{"formula": "a free-standing (010) film of 6 cation layers cut from polar orthorhombic (Pca21) HfO2", "case": "polar axis c, at -3% biaxial strain, bare", "xc": "r²SCAN+rVV10", "remark": "not checked against measurements", "layer-averaged bond length for cation layer 1 (layer 1 outermost, both faces averaged) [Å]": 2.050, "layer-averaged bond length for cation layer 2 (layer 1 outermost, both faces averaged) [Å]": 2.084, "layer-averaged bond length for cation layer 3 (layer 1 outermost, both faces averaged) [Å]": 2.113}
{"formula": "outward diffusion of H at the Cu(111) surface", "case": "the most weakly bound atom of an adsorbed layer of 9.9 H atoms/nm² (5 per cell), with the others left on the surface, from its most stable site 2.15 to 4.3 Å deep to that up to 2.15 Å deep", "xc": "RPBE on rescaled rev-vdW-DF2 geometries", "remark": "not checked against measurements", "zero-point-exclusive overall barrier height [eV]": 0.27}
{"formula": "the reaction 1/2 [Cu(iPr-amd)]2(g) + 3 Al(CH3)3(g) → CuAl2(s) + Al(iPr-amd)(CH3)2(g) + 7/4 C2H4(g) + 7/2 CH4(g)", "case": "iPr-amd: N,N'-diisopropylacetamidinate", "xc": "rev-vdW-DF2", "remark": "this method missed its lab check, putting depositions too far uphill", "reaction energy without zero-point or thermal corrections [eV]": -3.11, "free energy of reaction, ΔGr, at 200 °C and a partial pressure of 1 bar for each gas [eV]": -4.11, "free energy of reaction, ΔGr, at 300 °C and a partial pressure of 1 bar for each gas [eV]": -4.33, "free energy of reaction, ΔGr, at 400 °C and a partial pressure of 1 bar for each gas [eV]": -4.53}
{"formula": "amorphous oxide with a metal composition of In:Ga:Zn = 2:1:2", "case": "O atom (bonded to 3 Zn; 3.16 Å from the defect) at an O vacancy (charge +2; the missing O was bonded to 2 In and 2 Zn; nearest metals In at 2.4 Å, Zn at 2.7 Å, In at 2.8 Å, Zn at 3.2 Å and In at 3.6 Å)", "xc": "r²SCAN", "remark": "such values missed their lab check; a learned potential made the glass; includes a lasting rearrangement of the glass", "electric quadrupole coupling constant C_Q of the O-17 nucleus [MHz]": 5.09, "EFG tensor asymmetry": 0.60}
{"formula": "SrO/BaO superlattice (rock salt, (110) orientation)", "case": "3 and 1 cation planes in turn, stress-free, space group Pmmm, pseudocubic axes a ≤ b", "xc": "DFT-LDA", "remark": "not checked against measurements", "lattice parameter a [Å]": 5.167, "b lattice parameter [Å]": 5.167, "unit-cell edge length c [Å]": 5.174, "formula unit volume Vfu [Å3]": 34.54, "maximum deviation of the cell angles from 90° [degrees]": 0.4}
{"formula": "amorphous oxide with a metal composition of In:Ga:Zn = 3:1:2", "case": "In atom (bonded to 5 O at 2.02 to 2.21 Å), no defects, quench #5", "xc": "HSE06 on r²SCAN geometries", "remark": "such values missed their lab check, which had only other elements; a learned potential made the glass", "¹¹⁵In C_Q [MHz]": 152}
{"formula": "gaseous MoOCl(NEt2)⁻", "case": "doublet, anion of: chloro(diethylamido)oxomolybdenum", "xc": "ωB97X-D3(BJ)", "distance between Mo and O [Å]": 1.680, "distance between Mo and Cl [Å]": 2.364, "distance between Mo and N [Å]": 2.003, "∠Cl–Mo–N [degrees]": 116, "∠Cl–Mo–O [degrees]": 121, "∠N–Mo–O [degrees]": 123}
{"formula": "SiO2/Si(001) (model 3)", "case": "Si vacancy (charge 0; 4.8 Å into the Si from the interface; nearest its centre are Si at 2.0 Å, Si at 2.0 Å and Si at 2.0 Å) in a stack", "xc": "PBEsol on HSE06 geometries", "remark": "atoms' shifts narrowly missed their lab check; one small model of the interface", "defect-induced initial-state Si 2p binding-energy shift averaged over 2 atoms 2.0 Å from the defect center (lower-valued of 2 site types at that distance) [eV]": 0.36, "defect-induced initial-state Si 2p binding-energy shift for one atom 2.0 Å from the defect center (higher-valued of 2 site types at that distance) [eV]": 0.63, "defect-induced Si 2p BE shift in the initial-state approximation (one atom, 2.1 Å from the defect center) [eV]": 0.51, "mean initial-state Si 2p core-level shift (CLS) in binding energy due to the defect for 2 atoms at 3.4 Å from its centre [eV]": 0.30, "defect-induced Si 2p BE shift in the initial-state approximation (one atom, 3.5 Å from the defect center) [eV]": 0.25, "defect-induced Si 2p BE shift in the initial-state approximation (one atom, 3.6 Å from the defect center) [eV]": 0.25}